Computed values

Q: What does DFT (LDA) give for SiS2 (silicon disulfide) (space group P2_1/c)?
A: The calculated band gap is 2.56 eV.

Task: estimate the HISS result for a (100)-oriented film of Sn2Al2Ba3 (thickness ≈ 11 Å, In substituted for the outermost Al).
Answer: calculated band gap 0.00 eV

Task: estimate the PBEsol+DMFT result for the NiCoLaAs2 (100) surface (space group I-4m2) (6.1-Å-thick slab).
Answer: calculated band gap 0.00 eV

Q: What does DFT-HSE06 give for the ZnLiNaSe2 (110) surface (space group C2/m) (11.4-Å-thick slab)?
A: The calculated band gap is 2.83 eV.

Q: What does DFT-r2SCAN give for TiPt3Si6 (space group P3m1)?
A: The calculated band gap is 0.00 eV.

Task: estimate the HISS result for the Fe2CuS3 (010) surface (space group Pnma) (9.6-Å-thick slab) (remark: doubtful).
Answer: calculated band gap 1.31 eV

Task: estimate the HSEsol result for the Al6NbTi5 (001) surface (space group Immm) (5.9-Å-thick slab).
Answer: calculated band gap 0.00 eV

Q: What does DFT-PBEsol give for the Zn3Cu2 (100) surface (space group Fdd2) (6.5-Å-thick slab)?
A: The calculated band gap is 0.00 eV.

Q: What does DFT-r2SCAN give for Ca3Mg2Ga (space group Cmmm)?
A: The calculated band gap is 0.00 eV.

Q: What does DFT-r2SCAN give for the InPd2Ti2 (100) surface (space group P4/mbm) (14.7-Å-thick slab)?
A: The calculated band gap is 0.00 eV.

Q: What does HSE03 give for ScYN2 (space group C2/m)?
A: The calculated band gap is 0.83 eV.

Task: estimate the DFT-r2SCAN result for In2Al8N8SbAs (space group P-4).
Answer: calculated band gap 1.56 eV

Task: estimate the SCAN+rVV10 result for MoSi2O6 (space group C2/c).
Answer: calculated band gap 0.43 eV

Q: What does DFT-PBEsol give for Pd3Rh2 (space group R-3m)?
A: The calculated band gap is 0.00 eV.

Q: What does PBEsol+DMFT give for the Co4IrFe (110) surface (space group Pmmm) (6.2-Å-thick slab) (remark: not the ground state)?
A: The calculated band gap is 0.00 eV.

Task: estimate the HSE06+D3(BJ) result for a sheet of In3GaTeSe3 (space group Pm) (1 layer).
Answer: calculated band gap 2.40 eV

Q: What does DFT (LDA) give for the Al6Ni5Pt (010) surface (space group Cmmm) (18.5-Å-thick slab)?
A: The calculated band gap is 0.00 eV.

Q: What does HISS give for the PdCo5 (10-10) surface (space group P-3m1) (8.8-Å-thick slab)?
A: The calculated band gap is 0.00 eV.

Q: What does DFT-PBEsol give for the RhZrMg (100) surface (space group P4/nmm) (13.0-Å-thick slab)?
A: The calculated band gap is 0.00 eV.

Task: estimate the DFT-r2SCAN result for the (10-10) surface of NiCuAl4 (space group P-3m1) (4.9 Å film).
Answer: calculated band gap 0.00 eV

Task: estimate the HISS result for the (10-10) surface of Ca3NiAl3Si2 (space group P-62m) (17.7 Å film).
Answer: calculated band gap 0.00 eV

Q: What does DFT-PBEsol give for Cd2Mg2SeTe3 (space group Amm2)?
A: The calculated band gap is 1.14 eV.

Q: What does optPBE-vdW give for a free-standing 2D crystal of TiHf2Te6 (space group C2/m) (2-layer)?
A: The calculated band gap is 0.00 eV.

Q: What does DFT-HSE06 give for the (110) surface of SrIn2I4 (space group C2/m) (13.3 Å film)?
A: The calculated band gap is 3.27 eV.

Task: estimate the DFT-HSE06 result for the GaPd2Ca2 (100) surface (space group C2/c) (4.8-Å-thick slab).
Answer: calculated band gap 0.00 eV

Task: estimate the DFT-HSE06 result for Mg4Sc3Ag (space group P4/mmm).
Answer: calculated band gap 0.00 eV

Task: estimate the HSEsol+SOC result for the PtSrO3 (11-20) surface (space group R-3) (8.3-Å-thick slab).
Answer: calculated band gap 2.28 eV

Q: What does DFT-HSE06 give for the AlZnMg3 (110) surface (space group C2/m) (16.7-Å-thick slab)?
A: The calculated band gap is 0.00 eV.

Q: What does r²SCAN+SOC give for the Zn5Pd6Hf (010) surface (space group Cmmm) (18.1-Å-thick slab)?
A: The calculated band gap is 0.00 eV.

Q: What does DFT-HSE06 give for MgCaS2 (space group Cmcm)?
A: The calculated band gap is 4.01 eV.

Task: estimate the DFT-HSE06 result for RuV7 (space group I4/mmm).
Answer: calculated band gap 0.00 eV

Q: What does DFT-HSE06 give for SrMoO4 (strontium molybdate) (space group I4_1/amd)?
A: The calculated band gap is 5.55 eV.